DFT results

formula; case; functional; remark; thermochemical threshold energy at 0 K [eV]
the gas-phase dissociative electron attachment e⁻ + PCl2(OiPr) → PCl(OiPr) + Cl⁻; -; ωB97M-V//ωB97X-D3(BJ); not checked against measurements; 0.05
gas-phase dissociative ionization e⁻ + 1,2,4,5-C6H2F4 → C6HF4 (SMILES Fc1[c]c(F)c(F)cc1F) + H⁺ + 2 e⁻; parent molecule: 1,2,4,5-tetrafluorobenzene; PBE0-D3(BJ)//ωB97X-D3(BJ); -; 18.53
the gas-phase dissociative electron attachment e⁻ + ZrCl2(NMe2)2 → ZrCl2(NMe2) + NMe2⁻; -; PBE0-D3(BJ)//ωB97X-D3(BJ); not checked against measurements; 3.28
gas-phase dissociative ionization e⁻ + WCpH → WCp + H⁺ + 2 e⁻; -; PBE0-D3(BJ)//ωB97X-D3(BJ); "not checked against measurements; a ground state's spin is unsure; a structure keeps a stray imaginary mode"; 17.07
OH⁻ formation from ScO(OH) by gas-phase DEA with loss of neutral ScO; -; r²SCAN-D4//ωB97X-D3(BJ); not checked against measurements; 3.11
gas-phase ion-pair formation e⁻ + ReO2(NMe2) → ReO2⁻ + NMe2⁺ + e⁻; -; CCSD(T)//ωB97X-D3(BJ); "not checked against measurements; some of this molecule's thresholds have a large triples correction; a ground state's spin is unsure; the ion is taken intact, though it has a lower isomer"; 11.01
dissociative ionization of gaseous Rh(CO)2(NO) to Rh(CO)2⁺ + NO + 2e⁻ by electron impact; -; PBE0-D3(BJ)//ωB97X-D3(BJ); "not checked against measurements; a ground state's spin is unsure"; 9.73
the gas-phase dissociative electron attachment e⁻ + GeMe3(NMe2) → GeMe3 + NMe2⁻; -; B2GP-PLYP-D3(BJ)//ωB97X-D3(BJ); not checked against measurements; 2.82
gas-phase ion-pair formation e⁻ + GaEt3 → GaEt2⁺ + C2H5⁻ + e⁻; -; CCSD(T)//ωB97X-D3(BJ); not checked against measurements; 9.10
gas-phase dissociative ionization e⁻ + Ir(hfac)(C2H4) → Ir(C2H4) + hfac⁺ (rearranged) + 2 e⁻; hfac: hexafluoroacetylacetonato; PBE0-D3(BJ)//ωB97X-D3(BJ); not checked against measurements; 14.02
gas-phase dissociative ionization e⁻ + Al(CH2Ph)Cl2 → AlCl2⁺ + CH2Ph + 2 e⁻; -; ωB97M-V//ωB97X-D3(BJ); not checked against measurements; 10.83
gas-phase dissociative ionization e⁻ + AlMe3(NHMe2) → AlMe2(NHMe2)⁺ + CH3 + 2 e⁻; -; B2GP-PLYP-D3(BJ)//ωB97X-D3(BJ); not checked against measurements; 8.27
the gas-phase dissociative electron attachment e⁻ + BCl2Br → BCl2⁻ + Br; -; PBE0-D3(BJ)//ωB97X-D3(BJ); not checked against measurements; 3.07
the gas-phase dissociative ionization e⁻ + Si(NC4H8) → Si + NC4H8⁺ (rearranged) + 2 e⁻; ligand: pyrrolidino; r²SCAN-D4//ωB97X-D3(BJ); not checked against measurements; 9.12
reaction W(CO)3(g) + e⁻ → W(CO)2⁻(g) + CO(g); -; CCSD(T)//ωB97X-D3(BJ); not checked against measurements; 0.98
gas-phase dissociative electron attachment e⁻ + Hf(NH2)(NMe2)3 → Hf(NMe2)3⁻ + NH2; -; PBE0-D3(BJ)//ωB97X-D3(BJ); not checked against measurements; 4.37